DFT results

1. TlKCs2F6 [Fm-3m, no. 225]: DFT-HSE06 net magnetization 0.00 Bohr magnetons per atom
2. ZrSiBr [P4/nmm, no. 129]: optB86b-vdW net magnetization 0.00 Bohr magnetons per atom
3. ZrCrAgS4 [Imma, no. 74]: DFT-r2SCAN crystallographic density Dx 4.38 g/cc, signed distance to the hull of all other phases (positive above) 6 meV/atom, cohesive energy (E_coh) 4.60 eV atom⁻¹
4. Y2Hf5O13 [C2]: DFT-PBE average volume per atom 12.3 A^3/atom